Computed values

r²SCAN+rVV10 gives the reaction SnH4(g) → SnH3* + H* (dissociative adsorption) at two bonded surface atoms (bare Si and bare Si) on hydrogen-passivated silicon (110) surface outside the reaction site (lateral cell area of 1.25 nm²) a zero-point vibrational contribution to the activation energy out of the adsorbed precursor state of 0.00 eV, a zero-point energy correction to the transition-state energy relative to the separated reactants of 0.04 eV, a zero-point vibrational energy (ZPVE) correction to the adsorption energy of the reactant before it reacts of 0.05 eV and a zero-point energy correction to the reaction energy from the separated reactants to the product of 0.09 eV. r²SCAN+rVV10 gives the reaction Ge (second layer) + Si (top layer) → Ge (top layer) + Si (second layer) (direct exchange between the top two layers; the two bonded atoms swap places directly, with no adatom or vacancy to help) on Cl-covered Si(001)-2×1, strained by −1.5% in its plane (2.29 nm² cell) a ZPE contribution to the activation energy of -0.05 eV and a zero-point vibrational contribution to the energy of reaction of 0.00 eV. r²SCAN+rVV10 gives the reaction O-H* + SiH4 → O-SiH3* + H2 (first ligand exchange) on α-cristobalite SiO2(101) with 4.9 single silanols per nm² (1.63 nm² cell) a zero-point vibrational contribution to the activation energy out of the adsorbed precursor state of -0.07 eV, a zero-point energy correction to the transition-state energy relative to the separated reactants of -0.03 eV, a zero-point vibrational energy (ZPVE) correction to the adsorption energy of the reactant before it reacts of 0.04 eV and a zero-point vibrational energy (ZPVE) correction to the reaction energy between separated reactants and separated products of -0.13 eV.